Simulation summary

We ran r²SCAN on the double perovskite LiLa2SbO6(010) surface (slab thickness = 5.7 Å) and found that its VBM depth below vacuum is 5.64 eV. When the (001) surface of Zn2WO4 (C2/c) (4.3 Å film) is calculated with GGA-PBEsol (remark: doubtful: the cells may differ in a second way, such as a distortion that only some of them made, so their differences needn't come from the stated change), the VBM depth below vacuum is 5.24 eV. When the ScNbO4(110) surface (#12) (slab thickness = 3.7 Å) is calculated with r2SCAN+rVV10, the VBM depth below vacuum is 7.35 eV. When the (100) surface of Ag5F3Br2 (C2/m) (20.6 Å film) is calculated with HSEsol+SOC, the VBM depth below vacuum is 6.31 eV.